With r2SCAN+rVV10, we obtain for a free-standing (100) slab of monoclinic (P21/c) Hf0.5Zr0.5O2 with 6 cation layers (Hf and Zr in alternate planes, with 1 H2O taken up on each face per 27 Å² cell) (remark: not checked against measurements) a cation layer 1–2 spacing (surface layer = 1, avg. of both sides) of 2.255 Å, a cation layer 2–3 spacing (surface layer = 1, avg. of both sides) of 2.793 Å and a cation layer 3–4 spacing (surface layer = 1, avg. of both sides) of 2.246 Å.

With r2SCAN on PBEsol geometries, we obtain for atomic site-swapping disorder in ruthenium monosilicide [No. 221] (long-range order parameter 0.91, where 1 is ordered and 0 random) an approximate relative contribution of silicon to the PDOS at EF of 15 % and an approximate relative contribution of ruthenium to the PDOS at EF of 85 %.

Calculations on tricarbonyl(cycloheptatriene)molybdenum adsorbed on a full inhibitor layer of acetic acid (bound by AcOH + OH* → C2H3O2* + H2O; 3.4 per nm²), less one molecule per cell, on a-SiO2 with a surface OH coverage of 4.1 per nm² (1.45 nm² cell) with HSE06-D3(BJ)//r2SCAN+rVV10 (remark: not checked against measurements; one patch of a glass that a learned potential made; the slab has a lower form) yield a molecular adsorption energy (negative if bound) of -0.85 eV.

With RPBE//rev-vdW-DF2, we obtain for the dissociation of adsorbed HI into adsorbed H and I on Cu(111) (remark: not checked against measurements) a reaction energy relative to isolated adsorbed species, without coadsorbate interactions of -1.44 eV.

With DFT (r2SCAN), we obtain for H_i in a-In-Ga-O (In:Ga = 2:1) (charge -1, with H bonded to In at 1.84 Å, In at 1.98 Å, and 2.40 Å from the nearest O) (remark: a learned potential made the glass; this method's wavenumbers just missed their lab check) a highest-frequency H vibrational mode (harmonic) of 1440 cm⁻¹ and a QB(H) of -0.43 e.

With one-shot HSE06 on r2SCAN+rVV10 orbitals and geometries, we obtain for a free-standing (001) slab of monoclinic (P21/c) ZrO2 with 6 cation layers (with 2 NH3 taken up on each face per 27 Å² cell) (remark: not checked against measurements; sensitive to the arrangement of H; the k-mesh can miss a band edge) an ionization energy averaged over both surfaces of 5.16 eV.

With LAK on r2SCAN geometries, we obtain for an O atom (bonded to 1 In, 1 Ga and 1 Zn; 2.94 Å from the defect) at an O vacancy (charge 0; the missing O was bonded to 2 In, 1 Ga and 1 Zn; nearest metals In at 1.4 Å, Ga at 1.6 Å, In at 2.5 Å, Zn at 2.6 Å and Ga at 3.7 Å) in In-Ga-Zn oxide (amorphous, 1:3:2 metal atomic ratio) (remark: such values missed their lab check; a learned potential made the glass) a ¹⁷O NMR quadrupolar coupling parameter C_Q of 4.59 MHz.

Calculations on an O atom (bonded to 2 In and 1 Ga; 2.90 Å from the defect) at an O vacancy holding two H (charge +2; as one H on metal and a hydroxyl; the missing O was bonded to 2 In and 1 Ga; nearest metals Ga at 1.9 Å, In at 2.3 Å, In at 2.3 Å, Ga at 3.6 Å and In at 3.7 Å) in amorphous In-Ga-O with In:Ga = 1:1 with DFT (r2SCAN) (remark: not checked against measurements; a learned potential made the glass; without the cell's charged background, about 0.2 eV higher per unit of positive charge; with the core hole its sign may differ) yield an initial-state O 1s core-level binding energy shift relative to the O average in the defect-free film of 0.14 eV and an O 1s binding energy shift without final-state effects, relative to the same atom in the absence of the defect of 0.30 eV.

Calculations on CH2CHCHCH2 adlayer on the Ir(211) surface (1.09 nm² cell) with optB88-vdW//rev-vdW-DF2 yield a coverage-averaged adsorption energy at 0.9/nm², per adsorbate, negative when stable of -3.26 eV, a coverage-averaged adsorption energy at 1.8/nm², per adsorbate, negative when stable of -3.21 eV, a coverage-averaged adsorption energy at 2.7/nm², per adsorbate, negative when stable of -2.80 eV and a coverage-averaged adsorption energy at 3.7/nm², per adsorbate, negative when stable of -2.33 eV.

Calculations on gaseous HfH3Cl⁻ (doublet, anion of: chlorotrihydridohafnium) with ωB97X-D3(BJ) yield a net Hirshfeld charge on the Hf atom of 0.14 e, a Hirshfeld atomic charge of each H of -0.26 e, a net Hirshfeld charge on the Cl atom of -0.36 e, a net Hirshfeld spin population at the Hf site of 0.90, an unpaired spin population on each hydrogen from Hirshfeld analysis of 0.02 and a net Hirshfeld spin population at the Cl site of 0.03.

Calculations on Nb replacing Hf in the TiN(001)/m-HfO2(010)/TiN(001) stack with 3.7 additional O per square nanometre (2.9 Å from the electrode's outer plane at interface 1, at a site bonded to 6 O, 9.4×10¹³ per cm²) with DFT (PBEsol) (remark: one site in one model; only its sign was checked against measurements) yield an electron barrier shift (positive for an increase in effective work function) of 0.01 eV.

Calculations on CH3CH(CH2)OH* dissociation to CH3C(CH2)OH* + H* at the (111) surface of rhodium with harmonic transition-state theory on r2SCAN+rVV10//rev-vdW-DF2 (remark: the same calculation in rev-vdW-DF2 missed its lab check on barriers; the slab's lower magnetic state isn't used) yield a log10 of the forward rate coefficient in s⁻¹ at 200 °C of 9.7, a log10 of the forward rate coefficient in s⁻¹ at 300 °C of 10.4, a log10 of the forward rate coefficient in s⁻¹ at 400 °C of 10.8 and a log10 of the backward rate constant in site⁻¹ s⁻¹ at 300 °C and unit coverages of 5.7.

With PBE0-D3(BJ)/SMD//B3LYP-D4, we obtain for the aqueous cleavage of the Ge-O bond of Ge(OH)F2-OGe(OH)3 (a cluster model of GeO2) by HCl (3 further explicit waters, etchant at 1 mol/L, its parts already together, associative path) (remark: this method missed its lab check) a ΔG(separated reactants → adduct IM3) at 25 °C of 6.1 kJ mol⁻¹, a G_rel of the 4th TS (Ge–O bond-breaking step, 25 °C, separated reactants as reference) of 13.5 kJ mol⁻¹ and a ΔGPC relative to isolated reactants (T = 25 °C) of -2.0 kJ mol⁻¹.

Calculations on a surface Ru atom (bonded to 6 Al and 4 Ru, and to 3 C of the adsorbate; 0.3 Å above the adsorbate-free surface's top heavy atom) beside reacted thiophene (rearranged) on clean (110)-oriented RuAl surface (coverage 1.00 per nm²) with RPBE ΔSCF on r2SCAN+rVV10 geometries (remark: its lab check passed, but had no case like this; its calibration, in a metal, may not carry over; other products may be lower) yield a BE(Ru 3d5/2) relative to the Fermi edge with single-line experimental calibration of 279.23 eV.

Calculations on electron-attachment-induced NCO loss from gas-phase SbCl2(NCO) giving SbCl2⁻ with B2GP-PLYP-D3(BJ)//ωB97X-D3(BJ) (remark: not checked against measurements; a ground state's spin is unsure) yield an Eth (thermochemical, 0 K) of 1.64 eV.

With LAK, we obtain for As2Sc3 [No. 62] (r2SCAN structure, axes b < a < c) an areal ballistic conductance for transport normal to the (001) plane of 0.157 ×10¹⁵ S/m², an areal ballistic conductance for transport normal to the (100) plane of 0.128 ×10¹⁵ S/m², an areal ballistic conductance for transport normal to the (010) plane of 0.349 ×10¹⁵ S/m², an areal ballistic conductance for transport normal to the (110) plane of 0.313 ×10¹⁵ S/m², an areal ballistic conductance for transport normal to the (101) plane of 0.140 ×10¹⁵ S/m² and an areal ballistic conductance for transport normal to the (011) plane of 0.340 ×10¹⁵ S/m².